Q: What does r2SCAN+rVV10 give for a shorted capacitor of polar (Pca21) Hf0.5Zr0.5O2 (001) on Ti-ended TiN(111) and under RuAl(110) (8 cation planes thick, ordered alloy, rock-salt TiN and CsCl-type RuAl strained to fit the film, abrupt single-domain model, polarization counted from cubic fluorite, polarized toward the top interface) (remark: not checked against measurements)?
A: The out-of-plane zero-field polarization of the structure in the film's middle (counted from cubic fluorite) is 61.6 μC/cm², the electric displacement field in the film's middle is 63.8 μC/cm², the out-of-plane strain in the film's middle (relative to the bulk at the same in-plane lattice) is -0.4 % and the mean out-of-plane polar cation-anion offset in the bulk is 0.29 Å.

Task: estimate the r2SCAN+rVV10 result for a ferroelectric o-phase (Pca21) Hf0.5Zr0.5O2 (111) layer between two grounded Ru (0001) contacts (6 cation planes thick, ordered alloy, hcp Ru strained to fit the film, abrupt single-domain model, polarization counted from cubic fluorite, with V in place of all the outermost cations and 1/2 O added for each outermost cation at its top interface, polarized away from the top interface) (remark: not checked against measurements).
Answer: out-of-plane zero-field polarization of the structure in the film's middle (counted from cubic fluorite) 30.6 μC/cm², out-of-plane strain in the film's middle (relative to the bulk at the same in-plane lattice) 0.1 % and mean out-of-plane polar cation-anion offset in the bulk 0.17 Å

Q: What does r2SCAN+rVV10 give for a short-circuited thin-film capacitor of (001)-oriented P4mm KNbO3 contacted by the NbO2 planes of two SrNbO3(001) electrodes (17 cation planes thick, ending in KO, cubic perovskite SrNbO3 strained to fit the film, started as one domain, polarity named as it started) (remark: not checked against measurements; the film split into two opposed domains, so its polarization and field are only means; carriers spilled into the film in r2SCAN+rVV10, so barriers and fields reflect a pinned band edge, not the interface)?
A: The out-of-plane zero-field polarization of the structure in the film's middle is 8.4 μC/cm².

Task: estimate the r2SCAN+rVV10 result for a shorted capacitor of tetragonal (P4mm) BaTiO3 (001) on SrO-ended SrRuO3(001) and under Ir(001) (17 cation planes thick, ending in TiO2, cubic perovskite SrRuO3 and fcc Ir strained to fit the film, abrupt single-domain model, polarized away from the top interface, reached by spontaneous reversal from the opposite polarity) (remark: not checked against measurements; a band edge is near the Fermi level in r2SCAN+rVV10, so carriers may spill into the film).
Answer: out-of-plane zero-field polarization of the structure in the film's middle 31.3 μC/cm²

Task: estimate the r2SCAN+rVV10 result for a wurtzite-type ZnO(0001) capacitor with V-terminated VN(111) electrodes at zero bias (8 cation planes thick, rock-salt VN strained to fit the film, single domain) (remark: not checked against measurements; an electrode reconstructed; an interface reacted; carriers spilled into the film in r2SCAN+rVV10, so barriers and fields reflect a pinned band edge, not the interface).
Answer: out-of-plane zero-field polarization of the structure in the film's middle (counted from the layered hexagonal structure) 88.7 μC/cm² and electric displacement field in the film's middle 91.8 μC/cm²

Q: What does r2SCAN+rVV10 give for a ferroelectric o-phase (Pca21) ZrO2 (001) layer between two grounded Mo (110) contacts (8 cation planes thick, bcc Mo strained to fit the film, abrupt single-domain model, polarization counted from cubic fluorite, with 1/2 H added for each outermost cation at its top interface, polarized toward the top interface) (remark: not checked against measurements)?
A: The out-of-plane zero-field polarization of the structure in the film's middle (counted from cubic fluorite) is 52.7 μC/cm², the electric displacement field in the film's middle is 52.4 μC/cm², the out-of-plane strain in the film's middle (relative to the bulk at the same in-plane lattice) is -0.1 % and the mean out-of-plane polar cation-anion offset in the bulk is 0.29 Å.

Task: estimate the r2SCAN+rVV10 result for a shorted capacitor of polar (Pca21) Hf0.5Zr0.5O2 (001) between Ta-ended TaN(111) electrodes (10 cation planes thick, ordered alloy, rock-salt TaN strained to fit the film, abrupt single-domain model, polarization counted from cubic fluorite) (remark: not checked against measurements; an electrode reconstructed).
Answer: out-of-plane zero-field polarization of the structure in the film's middle (counted from cubic fluorite) 60.2 μC/cm², electric displacement field in the film's middle 61.8 μC/cm² and out-of-plane strain in the film's middle (relative to the bulk at the same in-plane lattice) -0.2 %